Calculated properties

Ge2HfN8Si3 [No. 12], neutral Ge-on-Si antisite defect (4-fold site), 56-site supercell; HSE06; calculated largest gap near EF: 2.597 eV; calculated occupied-unoccupied gap: 2.597 eV
HRbS [No. 160], K-for-Rb substitution, 1/12 substitution; DD-RSH-CAM; calculated largest gap near EF: 6.115 eV; calculated occupied-unoccupied gap: 6.115 eV
N2O6Pd, neutral N-site vacancy in a sheet, 36-site supercell; HISS; calculated largest gap near EF: 3.998 eV; calculated occupied-unoccupied gap: 3.998 eV; total magnetic moment per cell: 1 μ_B; largest atomic spin magnetic moment: 0.353 μ_B
CsTeTl [No. 156]; evGW0@r2SCAN; calculated largest gap near EF: 3.024 eV; calculated occupied-unoccupied gap: 3.024 eV
Se3Zr [No. 11], Cr-for-Se substitution (site 1 of 3), 1/24 substitution; LC-ωPBE (remark: doubtful: the run may have ended in a false, metastable or unconverged electronic or spin state); calculated largest gap near EF: 0.590 eV; calculated occupied-unoccupied gap: 0.000 eV; total magnetic moment per cell: 4 μ_B [lab value: undoped Se3Zr (Se3Zr type, P21/m): optical gap = 1.25 eV]
MgN2Zr [No. 62]; HSE06; calculated largest gap near EF: 2.455 eV; calculated occupied-unoccupied gap: 2.455 eV
GaO8V3 [No. 8]; HSE06 (remark: doubtful); calculated largest gap near EF: 0.811 eV
Cu2CdGeSe4 [Pmn21], Te substituting for Se (site 3 of 3), 1 in 16; HSE06 (remark: doubtful); calculated largest gap near EF: 0.959 eV [lab value: undoped Cu2CdGeSe4 (wurtz-stannite, Pmn21): band gap = 1.2 eV (300 K, direct)]